DFT results

LDA (VWN) gives Mo in Im-3m a N(E) within ~0.2 eV of EF of 0.631 states/eV per atom and a Fermi velocity averaged over the Fermi surface of 7.953 10⁵ m/s.
LDA predicts that MoCoSi in F-43m has a N(E) within ~0.2 eV of EF of 1.448 states/eV per atom, a Fermi velocity averaged over the Fermi surface of 1.870 10⁵ m/s and a largest on-site spin moment of 0.001 μ_B.
rev-vdW-DF2 predicts that WSeTe in No. 187 (+1.5% biaxial strain in the (0001) plane) has an average volume per atom of 24.2 Å3/atom.
PBE predicts that Sc2InN3 in C2/m (C2/m order with 44% unlike pairs) has a ΔE relative to the C2/m ordered structure (50% unlike pairs) of -5.279 meV atom⁻¹.
rev-vdW-DF2 gives Sn4SSe2Te in Pm an average volume per atom of 28.1 Å3/atom.
PBEsol gives Tl6SiGeF14 in Cmmm (remark: doubtful) a harmonic average of the effective mass of holes over crystal directions of 1.167 m0.
PBE0 gives Al3PAsSb in No. 8 (+1.5% biaxial strain in the (001) plane) a calculated E_gap of 2.22 eV.
PBEsol predicts that SiO2 in No. 40 (+2% biaxial strain in the (100) plane, other dimensions held) (remark: doubtful) has a harmonic average of the effective mass of holes over crystal directions of 3.942 m0.